AgSmS₂ (R-3m, No. 166); MACE-MPA-0 (machine-learned potential); bulk modulus: 57 GPa
Ni₃AuC (Pm-3m, No. 221); PBEsol; bulk modulus: 234 GPa
NbIrSi (Pnma, No. 62), on the lattice of ZrIrSi; r2SCAN; bulk modulus: 178 GPa
Mg3Cd2ZnS6 (P3m1); r2SCAN; bulk modulus: 62 GPa
Co₄IrAl₅ (P4/mmm, No. 123); MACE-MPA-0 (machine-learned potential); bulk modulus: 200 GPa
FePdSe4 (P21/c); PET-OMat-S (machine-learned potential); bulk modulus: 96 GPa
Pd₄Zn₅ (I4/mmm, No. 139); PET-OMat-S (machine-learned potential); bulk modulus: 117 GPa
IrIn₄ (Im-3m, No. 229); PET-OMat-S (machine-learned potential); bulk modulus: 65 GPa